Calculated properties

[ωB97M-V//r2SCAN+rVV10] low-cristobalite SiO2(101) with 4.9 single silanol groups per square nanometre, reaction O-Hf(NEtMe)3* + N2H4 → O-Hf(NEtMe)2(NHNH2)* + HNEtMe (co-reactant's ligand exchange; following O-H* + Hf(NEtMe)4 → O-Hf(NEtMe)3* + HNEtMe; the grafted Hf is bonded to one O and one OH of the surface), surface cell area 1.63 nm² (remark: r2SCAN+rVV10 missed its lab check on barriers; a barrierless path may exist; a higher saddle may lie on the way; a lower path may exist): barrier height referenced to the adsorbed state = 1.25 eV, transition-state energy relative to the separated reactants = 0.26 eV